{"formula": "trigonal Au2Cd3In", "sg": "P3m1", "xc": "r2SCAN", "magnetic moment [μB per atom]": 0.00}